Crystal & Symmetry & System & Functional & Remark & Result \\
\hline
one Se atom on free-standing graphene with a divacancy whose 4 rim atoms each carry one H & - & - & rev-vdW-DF2 on r2SCAN+rVV10 geometries & barely checked against measurements; a lower state that displaces an atom of the sheet isn't counted & E_ads at the preferred site (vs. isolated atom, > 0 if bound) 1.35 eV \\
cubic Cu & Fm-3m & pair of substitutional Ni and S atoms on the Cu sublattice, 108-site supercell, 4.40 Å apart, on lattice sites 4.37 Å apart, sharing 2 host neighbours & RPBE on rescaled r2SCAN geometries & the same calculation in r2SCAN missed its lab check on indium's pairs in Cu and Ag & binding energy (positive for attraction) 0.006 eV \\
Ru & P63/mmc & Cl-Cl pair (Cl off-centre on a vacant Ru site), 96-site supercell, 2.84 Å apart, on lattice sites 2.71 Å apart, sharing no host neighbours, each Cl beside 3 Ru & RPBE on rescaled r2SCAN geometries & the same calculation in r2SCAN missed its lab check on indium's pairs in Cu and Ag; may include binding to the vacancy beside Cl & binding energy (positive for attraction) 1.024 eV \\
single Cr adatom on free-standing pristine graphene under 2% biaxial tensile strain & - & - & HSE06+rVV10 on r2SCAN+rVV10 geometries & the same calculation in r2SCAN+rVV10 missed its lab check & E_bind at the most favourable binding site, free-atom reference, positive when bound 0.33 eV; transition-state energy for penetration relative to the free atom 8.00 eV \\
Y (single atom) / free-standing pristine 1L InSe & - & - & r2SCAN+rVV10 & this method missed its lab check; a lower state that displaces an atom of the sheet isn't counted & E_bind at the most favourable binding site, free-atom reference, positive when bound 3.50 eV; energy at the most stable site relative to bulk Y 0.83 eV \\
Zr adatom on free-standing O-doped 1H-TaS2 monolayer (one upper-face S replaced by O) & - & - & RPBE on rev-vdW-DF2 geometries & the same calculation in r2SCAN+rVV10 missed its lab check & E_bind at the most favourable binding site, free-atom reference, positive when bound 7.06 eV; transition-state energy for penetration relative to the free atom -3.97 eV; ΔE at the most stable site, relative to an adatom on the defect-free sheet -0.51 eV; ETS for penetration vs. adatom on the pristine sheet 2.58 eV \\
Ca single atom on pristine 1T-phase ZrS2 monolayer, free-standing & - & - & HSE06+rVV10 on r2SCAN+rVV10 geometries & the same calculation in r2SCAN+rVV10 missed its lab check & E_bind at the most favourable binding site, free-atom reference, positive when bound 3.66 eV \\
one Cd atom on free-standing monolayer GaS with one S vacancy in the upper face & - & - & RPBE on r2SCAN+rVV10 geometries & the same calculation in r2SCAN+rVV10 missed its lab check; a lower state that displaces an atom of the sheet isn't counted & E_bind at the most favourable binding site, free-atom reference, positive when bound -0.10 eV; ΔE at the most stable site, relative to an adatom on the defect-free sheet -0.04 eV \\
tetragonal Al2 Cu1 & I4/mcm & interstitial F paired with Mn substituting for Cu, θ phase structure, 96-site supercell & r2SCAN & not checked against measurements; the functionals find different magnetic states & binding energy of the lowest-energy configuration found (positive = attractive) 0.013 eV \\
single Re atom on suspended h-BN monolayer containing one Stone-Wales (5-7-7-5) defect & - & - & rev-vdW-DF2 on r2SCAN+rVV10 geometries & the same calculation in r2SCAN+rVV10 missed its lab check; a site away from the opening is lower & E_bind at the most favourable binding site, free-atom reference, positive when bound 2.88 eV; ΔE at the most stable site, relative to an adatom on the defect-free sheet -2.70 eV \\
single Nb atom on freestanding h-BN monolayer with a 21.8° tilt grain boundary of pentagon-heptagon (5-7) pairs containing N-N bonds & - & - & r2SCAN+rVV10 & this method missed its lab check & E_bind at the most favourable binding site, free-atom reference, positive when bound 3.44 eV; energy at the most stable site relative to bulk Nb 3.32 eV; ΔE at the most stable site, relative to an adatom on the defect-free sheet -2.51 eV \\
one Cs atom on free-standing monolayer 1H-MoSe2 with one Mo vacancy & - & - & r2SCAN+rVV10 & this method missed its lab check & E_bind at the most favourable binding site, free-atom reference, positive when bound 3.24 eV; transition-state energy for penetration relative to the free atom 1.55 eV; energy at the most stable site relative to bulk Cs -2.47 eV; relative energy of the pass-through transition state (zero: Cs atom in its bulk) 2.33 eV; ΔE at the most stable site, relative to an adatom on the defect-free sheet -1.41 eV; ETS for penetration vs. adatom on the pristine sheet 3.38 eV \\
one Cl atom on free-standing graphene with a divacancy whose 4 rim atoms are replaced by N and O in turn & - & - & rev-vdW-DF2 on r2SCAN+rVV10 geometries & barely checked against measurements & E_ads at the preferred site (vs. isolated atom, > 0 if bound) 1.51 eV; adsorption energy vs ½ Cl2 at the lowest-energy site -0.10 eV; energy of the deepest site relative to adsorption on the pristine sheet -0.45 eV \\
single Zr atom on unsupported 1H-phase MoTe2 monolayer with one Mo atom removed & - & - & RPBE on r2SCAN+rVV10 geometries & the same calculation in r2SCAN+rVV10 missed its lab check & E_bind at the most favourable binding site, free-atom reference, positive when bound 10.13 eV; transition-state energy for penetration relative to the free atom -3.78 eV; ΔE at the most stable site, relative to an adatom on the defect-free sheet -8.36 eV; ETS for penetration vs. adatom on the pristine sheet -2.01 eV \\
single V atom on unsupported 1H-phase MoSe2 monolayer with one Mo atom removed & - & - & HSE06+rVV10 on r2SCAN+rVV10 geometries & the same calculation in r2SCAN+rVV10 missed its lab check & E_bind at the most favourable binding site, free-atom reference, positive when bound 10.48 eV; transition-state energy for penetration relative to the free atom -4.95 eV; ΔE at the most stable site, relative to an adatom on the defect-free sheet -8.88 eV; ETS for penetration vs. adatom on the pristine sheet -3.35 eV \\
one K atom on free-standing monolayer 1H-MoSe2 with a vacancy of one Mo and all its six Se neighbours & - & - & HSE06+rVV10 on r2SCAN+rVV10 geometries & the same calculation in r2SCAN+rVV10 missed its lab check; the empty opening is metastable & E_bind at the most favourable binding site, free-atom reference, positive when bound 3.12 eV; transition-state energy for penetration relative to the free atom -2.29 eV; ΔE at the most stable site, relative to an adatom on the defect-free sheet -1.54 eV; ETS for penetration vs. adatom on the pristine sheet -0.71 eV \\